First-principles data

With r²SCAN, we obtain for an In atom (bonded to 5 O; 3.80 Å from the defect) at an O vacancy (charge +2; the missing O was bonded to 1 In, 1 Ga and 2 Zn; nearest metals Ga at 2.0 Å, Zn at 2.1 Å, Zn at 2.2 Å, In at 2.4 Å and Ga at 3.5 Å) in am-InGaZnO<sub>4</sub> (remark: such values missed their lab check, which had only other elements; a learned potential made the glass) a quadrupole coupling C_Q of ¹¹⁵In of -152 MHz and a field-gradient asymmetry η of 0.69.